Co2NiPd6 (Fmmm, orthorhombic)
functional: PET-OMat-S (machine-learned potential)
ΔHf: -0.01 eV atom⁻¹

BaCrS2 (P4/nmm, tetragonal), parallel spin configuration
functional: DFT (r2SCAN)
magnetic moment: 1.00 μB/atom

BaZnInGa2 (Imm2)
functional: hybrid DFT (HSE06)
wavenumber of the lowest-lying optical phonon at the Brillouin zone centre (negative if imaginary): 70.95 cm⁻¹

C6H18N8O6S2 (P-1, triclinic)
functional: PBEsol+D3
remark: doubtful: it includes the strain energy of another functional's geometry
ΔHf: -0.67 eV atom⁻¹

Fe3CoPd4 (C2/m)
functional: MACE-MPA-0 (machine-learned potential)
bulk modulus B0: 172 GPa

Ru7V (Fm-3m, cubic)
functional: MACE-MPA-0 (machine-learned potential)
isotropic shear modulus μ (Hill approximation): 168.6 GPa
E_Hill: 425.7 GPa
elastic stiffness coefficient c11: 460.7 GPa
elastic stiffness coefficient c12: 217.7 GPa
elastic stiffness coefficient c44: 210.0 GPa
polycrystalline Poisson's ratio ν (Hill average): 0.263

Co5FeGe3 (P6_3/mcm, hexagonal)
functional: PET-OMat-S (machine-learned potential)
ΔHf: -0.11 eV atom⁻¹

WS2, sheet, +1% biaxial strain in its plane
functional: DFT (r2SCAN)
average nearest-neighbor distance ⟨dNN⟩: 2.417 Å
thickness excluding van der Waals radii: 3.098 Å
shortest S nearest-neighbour distance: 2.417 Å
maximum distance from S to its first-shell neighbors: 2.417 Å

AsInSeZn (R3m, rhombohedral)
functional: DFT (PBEsol)
volume: 25.5 Å3/atom

Al2N2OSZn2 (Pm, monoclinic)
functional: MS1
orientationally averaged effective hole mass (harmonic average): 0.582 m0

Mn2Ta2CSi2 (I4/mmm)
functional: HSEsol
remark: doubtful; without LO-TO splitting
top zone-centre optical mode: 817 cm⁻¹

MoNi2Ru3 (Amm2, orthorhombic), uniaxial strain ε = -2% along [100]
functional: HISS
remark: doubtful: the k-mesh, or the interpolation on it, may be too coarse
density of states N(E) averaged over approximately EF ± 0.2 eV: 0.663 states/eV per atom

AuNaO4Sr2 (P4/mmm, tetragonal)
functional: DFT (r2SCAN)
remark: doubtful: two programs disagree under PBEsol
orientationally averaged effective hole mass (harmonic average): 1.345 m0

B1 AlN, +1.5% strain along the [001] axis, no transverse cell relaxation
functional: DFT (LDA)
orientationally averaged effective hole mass (harmonic average): 0.641 m0

AgF6Sb (Fm-3m, cubic)
functional: SevenNet-l3i5 (machine-learned potential)
bulk modulus B0: 18 GPa

AgLuSe2 (P-42_1m, tetragonal)
functional: DFT (PBEsol)
remark: without LO-TO splitting
top zone-centre optical mode: 198 cm⁻¹